Task: estimate the HSEsol result for Os<sub>2</sub>AlInO<sub>8</sub> (space group P-1).
Answer: total magnetic moment per atom 0.2 μ_B/atom

Task: estimate the HSE06 hybrid DFT result for LiHSe (space group Cc) (-0.8% uniaxial strain along [001]).
Answer: volume 18 Å^3/atom

Task: estimate the SCAN+rVV10 result for AgScSe<sub>2</sub> (space group R-3m).
Answer: volume 26 Å^3/atom

Task: estimate the GAM result for Na<sub>3</sub>HCl<sub>2</sub> (space group P-3m1).
Answer: electron effective mass 0.43 m₀

Task: estimate the HSE06 hybrid DFT result for K4H2ClBr (space group P2/m) (+1.5% biaxial strain in the (001) plane).
Answer: lattice parameter a 7.621 Å, cell length b 4.397 Å, lattice parameter c 7.501 Å, density ρ 1.922 g/cc, mean nearest-neighbor separation 3.028 Å and shortest bond length from K to its first coordination sphere 2.961 Å

Task: estimate the r2SCAN meta-GGA result for NbW<sub>2</sub>Mo<sub>9</sub> (space group Immm).
Answer: maximum distance from W to its first-shell neighbors 2.752 Å

Q: What does GGA-PBEsol give for Be<sub>4</sub>HgS<sub>5</sub> (space group R3m)?
A: The m<sub>h</sub>* (harmonic average over directions) is 0.697 m₀, the G<sub>Hill</sub> is 47.72 GPa, the Hill-averaged Young's modulus is 120.7 GPa, the c<sub>11</sub> is 146.6 GPa and the c<sub>12</sub> is 47.40 GPa.

Task: estimate the r2SCAN+D3(BJ)-ATM+SOC result for CsRb<sub>5</sub>Au<sub>4</sub>I<sub>2</sub> (space group C2).
Answer: volume 45 Å^3/atom

Q: What does r2SCAN+D3(BJ) give for Nb2TeSe3 (space group P3m1)?
A: The density ρ is 6.609 g/cc, the mean nearest-neighbor separation is 2.630 Å, the lattice parameter a is 3.515 Å, the lattice parameter c is 12.92 Å and the avg. NN distance at the Te site (3 neighbors) is 2.795 Å.

Q: What does r2SCAN meta-GGA give for K<sub>2</sub>PbBr<sub>4</sub> (space group C2/m)?
A: The formation energy is -1.7 eV per atom.

Q: What does HSE06 hybrid DFT give for LuBiO<sub>2</sub>S (space group P3m1)?
A: The calculated minimum direct band gap is 3.586 eV.

Q: What does PBEsol+DMFT give for Cu<sub>2</sub>CrScO<sub>4</sub> (space group C2/m)?
A: The highest long-lived on-site d-electron moment in the paramagnetic (PM) phase is 2.947 μB and the largest unscreened (instantaneous) d-shell local moment is 3.081 μB.